Simulation summary

formula; symmetry; functional; magnetic moment [μB per atom]
vacancy-ordered double perovskite Cs2ZrCl6; -; r²SCAN+rVV10; 0.0
1T-LiVS2; -; DFT (r2SCAN); 0.0
BaCr2Bi2; I4/mmm, no. 139; r²SCAN+rVV10; 0.0
Ir6Ga2B; Fm-3m, no. 225; DFT (r2SCAN); 0.0